First-principles data

With ωB97M-V/C-PCM//B3LYP-D4, we obtain for Ge–Ge bond scission by aqueous OH⁻ in GeH(SiH3)2-GeH3 (SiGe cluster model) (1 M etchant, +3 explicit H2O, direct reaction, no adduct formed) (remark: this method missed its lab check; the change with temperature is unreliable; ωB97M-V's barriers for Ge and SiGe are far above those from measured etch rates) a log10 of the Eyring rate constant per bond (s⁻¹) at 80 °C and 1 M etchant of -4.2. Calculations on the aqueous cleavage of the Y-O bond of YCl2(H2O)-OY(OH)2(H2O) (a cluster model of Y2O3) by HF with H3O⁺ (3 further explicit waters, etchant at 1 mol/L, its parts already together, a path on which the metal first binds the new group) with LC-ωPBE-D3(BJ)/SMD//B3LYP-D4 (remark: this method missed its lab check; the change with temperature is unreliable; the metal has fewer neighbors than in many solids, so may react far more easily than its film; the metal may hold too few waters; ωB97M-V's barriers on metals are below measured ones; forms with a further bridge, which can be much lower, were left out) yield a log₁₀(k_TST/s⁻¹) per bond (80 °C, [preassociated etchant] = 1 M) of 4.1. With PBE0-D3(BJ)/SMD//B3LYP-D4, we obtain for Si–Si bond scission by aqueous HF2⁻ in SiH2(OH)-Si(SiH3)2GeH3 (SiGe cluster model) (1 M etchant, 3 more waters treated explicitly, associative channel) (remark: this method missed its lab check; the change with temperature is unreliable; rough, as its top isn't a saddle) a log10 of the Eyring rate constant per bond (s⁻¹) at 80 °C and 1 M etchant of -0.4. With DLPNO-CCSD(T)/CBS//B3LYP-D4 plus ωB97M-V/SMD solvation, we obtain for the aqueous cleavage of the Si-N bond of Si(OH)3-NH2 (a cluster model of silicon nitride) by water (helped by F⁻) (3 further explicit waters, etchant at 1 mol/L, associative path) (remark: this method missed its lab check; the change with temperature is unreliable; a lower path may exist; ωB97M-V's Si-N barriers are far below those from measured etch rates) a log10 of the Eyring rate constant per bond (s⁻¹) at 80 °C and 1 M etchant of 2.3.